Calculations on monoclinic O4 Ti1 V1 (C2/m) with r²SCAN+U+rVV10 yield an atomic volume of 12 Å³/atom. With r2SCAN, we obtain for NaLi11Cu6Sn5Ge (P3m1) an atomic volume of 15 Å³/atom.